bare TiN(100), reaction MoCl5 → MoCl4* + Cl* at a full inhibitor layer of iodoethane (bound by EtI → C2H5* + I*; 1.7 per nm²), less one molecule per cell,, 1.78 nm² cell, gas at 10 Pa by transition-state theory on optB88-vdW//r2SCAN+rVV10 (remark: not checked against measurements; an unconfirmed saddle; its electronic state is in doubt; the inhibitors move aside, over an unknown barrier; with estimated vibrations) => Arrhenius activation energy of the reaction from the adsorbed state at 400 °C 1.02 eV, log10 of the first-order rate constant for reaction of the adsorbed species, in s⁻¹, at 400 °C 5.5, log10 of the rate constant of the reverse reaction in s⁻¹ at 400 °C 3.8, log10 of the forward rate per site in s⁻¹ at 400 °C, ignoring the reverse reaction 4.1
amorphous HfO2 with 6.7 OH per nm², reaction [C2H5O]* + Hf(NEtMe)4 → NEtMe* + [C2H5O]Hf(NEtMe)3 (Hf(NEtMe)4 = tetrakis(ethylmethylamido)hafnium) at a full inhibitor layer of ethanol (bound by EtOH + OH* → C2H5O* + H2O; 5.9 per nm²), less one molecule per cell,, 1.19 nm² cell, gas at 10 Pa by transition-state theory on optB88-vdW//r2SCAN+rVV10 (remark: not checked against measurements; crowded by its periodic images; from a constrained structure, not a true saddle; one patch of a glass that a learned potential made; with estimated vibrations) => Arrhenius activation energy of the reaction from the adsorbed state at 250 °C 2.14 eV, log10 of the first-order rate constant for reaction of the adsorbed species, in s⁻¹, at 250 °C -8.7